[HSE06] tetragonal ZrSiO4 (I41/amd), vacancy–fluorine complex (VZr–FO), charge 0, spin 1/2, about C1 symmetry, nucleus: Zr with 8 O at 2.13 to 2.28 Å, 4.16 Å from the atom with the most spin (remark: this charge is never the stable one): quadrupole coupling eQVzz/h of ⁹¹Zr = -15.4 MHz, field-gradient asymmetry η = 0.47, net spin on the atom (in its Voronoi cell) = 0.000 electrons
[PBEsol on HSE06 geometries] alpha-quartz SiO2, zirconium–sulfur complex (ZrSi–SO), charge -1, spin 1/2, about C1 symmetry, nucleus: Zr with 3 O at 1.97 to 2.00 Å and 1 S at 2.47 Å, part of the defect and with the most spin (remark: not checked against measurements): quadrupole coupling eQVzz/h of ⁹¹Zr = -46.8 MHz
[PBEsol on HSE06 geometries] monoclinic ZrO2, yttrium atom occupying a zirconium lattice site (YZr), charge 0, spin 1/2, about C1 symmetry, nucleus: Zr with 7 O at 2.05 to 2.25 Å, 2.17 Å from the atom with the most spin (remark: a lower, rearranged state exists): quadrupole coupling eQVzz/h of ⁹¹Zr = 13.3 MHz, net spin on the atom (in its Voronoi cell) = -0.011 electrons
[HSE06] m-HfO2, zirconium–zirconium complex (ZrHf–ZrHf), charge -1, spin 1/2, about C1 symmetry, nucleus: Zr with 7 O at 2.10 to 2.27 Å, part of the defect, 3.29 Å from the atom with the most spin (remark: not checked against measurements): quadrupole coupling eQVzz/h of ⁹¹Zr = -17.2 MHz, field-gradient asymmetry η = 0.86